Computed values

According to r2SCAN+U, Fe2Tb2SrO7 [P42/mnm] has a CBM effective mass of 14.00 m_e.